r2SCAN + SOC gives electrons in ScPSe4 (P-1) (remark: The undoped crystal's own electrons and holes change the coefficient by 10 μV/K or more up to 10¹⁸ per cm³ at 900 K, and the second set's often at heavier doping and lower temperature too. Those values hang on the gap, and on giving electrons and holes the same relaxation time. r2SCAN usually makes a gap too narrow. HSE06 gives these bands a gap of 1.72 eV) a Seebeck coefficient at 900 K (doping 1e+18 per cm³) of -627 μV/K, a Seebeck coefficient at 900 K (doping 1e+19 per cm³) of -461 μV/K, a Seebeck coefficient at 900 K (doping 1e+20 per cm³) of -265 μV/K and a Seebeck coefficient at 900 K (doping 1e+21 per cm³) of -91 μV/K. HSE06 hybrid DFT gives AgErSi (P-62m) a undoped conductivity over relaxation time (a, 300 K) of 23 ×10¹⁸ per Ω m s, a undoped conductivity over relaxation time (a, 600 K) of 25 ×10¹⁸ per Ω m s, a undoped conductivity over relaxation time (a, 900 K) of 29 ×10¹⁸ per Ω m s, a undoped conductivity over relaxation time (c, 300 K) of 76 ×10¹⁸ per Ω m s, a undoped conductivity over relaxation time (c, 600 K) of 82 ×10¹⁸ per Ω m s and a undoped conductivity over relaxation time (c, 900 K) of 90 ×10¹⁸ per Ω m s. HSE06 + SOC gives Sr3PN (Pm-3m) a undoped conductivity over relaxation time (600 K) of 2e-05 ×10¹⁸ per Ω m s and a undoped conductivity over relaxation time (900 K) of 0.0025 ×10¹⁸ per Ω m s. HSE06 + SOC predicts that electrons as charge carriers in ZnP (Pbca) has a Seebeck coefficient at 600 K (doping 1e+18 per cm³) of -621 μV/K, a Seebeck coefficient at 600 K (doping 1e+19 per cm³) of -423 μV/K, a Seebeck coefficient at 600 K (doping 1e+20 per cm³) of -231 μV/K and a Seebeck coefficient at 600 K (doping 1e+21 per cm³) of -79 μV/K. r2SCAN + SOC gives hole transport in Ta2Sr4O9 (P6_3/m) (remark: The holes are so heavy that they may hop rather than move in bands, which the calculation assumes) a Seebeck coefficient at 600 K (doping 1e+18 per cm³) of 804 μV/K, a Seebeck coefficient at 600 K (doping 1e+19 per cm³) of 606 μV/K, a Seebeck coefficient at 600 K (doping 1e+20 per cm³) of 407 μV/K and a Seebeck coefficient at 600 K (doping 1e+21 per cm³) of 207 μV/K. r2SCAN + SOC predicts that electrons in K2MoO2S2 (C2/c) has a highest power factor over relaxation time (300 K) of 11 ×10¹⁰ W/(m K² s), a highest power factor over relaxation time (600 K) of 18 ×10¹⁰ W/(m K² s) and a highest power factor over relaxation time (900 K) of 19 ×10¹⁰ W/(m K² s). r2SCAN meta-GGA predicts that PtCaTeO6 (P312) (remark: signs depend on the cell's orientation) has a piezoelectric stress coefficient (e14) of -0.04 C/m² and a piezoelectric stress coefficient (e22) of -0.22 C/m². r2SCAN meta-GGA predicts that cuspidine (Ca4Si2O7F2) has a mean phonon frequency (Ca) of 222 cm-1, a mean phonon frequency (Si) of 595 cm-1, a mean phonon frequency (O) of 468 cm-1 and a mean phonon frequency (F) of 268 cm-1. r2SCAN + SOC predicts that In2Cu2Te3S (C2) (remark: The undoped crystal's own electrons and holes change the coefficient by 10 μV/K or more up to 10¹⁸ per cm³ at 600 K and up to 10¹⁹ at 900 K, and the second set's often at heavier doping and lower temperature too. Those values, of which some even have their sign reversed, hang on the gap, and on giving electrons and holes the same relaxation time. r2SCAN usually makes a gap too narrow. HSE06 gives these bands a gap of 0.85 eV) has a undoped conductivity over relaxation time (third, 300 K) of 0.0012 ×10¹⁸ per Ω m s, a undoped conductivity over relaxation time (third, 600 K) of 0.089 ×10¹⁸ per Ω m s and a undoped conductivity over relaxation time (third, 900 K) of 0.45 ×10¹⁸ per Ω m s. HSE06 + SOC predicts that holes in In2Si2O7 (Fd-3m) has a highest power factor over relaxation time (300 K) of 30 ×10¹⁰ W/(m K² s), a highest power factor over relaxation time (600 K) of 41 ×10¹⁰ W/(m K² s) and a highest power factor over relaxation time (900 K) of 42 ×10¹⁰ W/(m K² s). r2SCAN+rVV10 gives ZnCdTeSe (R3m) (at 300 K) a frequency below which heat is carried in 100 nm grains (50%) of 44 cm-1 and a frequency below which heat is carried in 100 nm grains (90%) of 96 cm-1. r2SCAN meta-GGA gives Zn2GaSbO6 (R3) a highest phonon frequency of 729 cm-1, a highest longitudinal phonon frequency at gamma of 725 cm-1, a mean phonon frequency of 359 cm-1, a Debye temperature of the mean phonon frequency of 688 K, a widest phonon gap of 26 cm-1 and a zero point energy of 66.7 meV/atom. r2SCAN meta-GGA predicts that In5Bi3S12 (C2/m) (remark: without LO-TO splitting) has a highest zone-center phonon of 338 cm-1. HSE06 + SOC gives hole transport in Ga2Mg2CaN4 (Cm) a highest power factor over relaxation time (300 K) of 29 ×10¹⁰ W/(m K² s), a highest power factor over relaxation time (600 K) of 53 ×10¹⁰ W/(m K² s) and a highest power factor over relaxation time (900 K) of 68 ×10¹⁰ W/(m K² s). r2SCAN meta-GGA predicts that Zn3HgSe4 (Pmn2_1) has a rms displacement along one axis (Zn, 0 K) of 4.9 pm, a rms displacement along one axis (Zn, 300 K) of 12.0 pm, a rms displacement along one axis (Se, 0 K) of 4.3 pm, a rms displacement along one axis (Se, 300 K) of 10.5 pm, a rms displacement along one axis (Hg, 0 K) of 4.4 pm and a rms displacement along one axis (Hg, 300 K) of 15.0 pm. r2SCAN+U gives VLa3O6 (Cmc2_1) (at 600 K) a frequency below which heat is carried in 100 nm grains (50%) of 52 cm-1 and a frequency below which heat is carried in 100 nm grains (90%) of 248 cm-1.